DFT results

Within r²SCAN, LiNi2IrO6 (R3) is found to have a formation energy from the elements of -1.16 eV per atom.

Within HSE06, SnNbO3F (Pna21) is found to have a formation energy from the elements of -2.36 eV per atom.